Simulation summary

r²SCAN run on HfB2/CdS(0001) Schottky contact finished: interface energy = 0.02 J/m²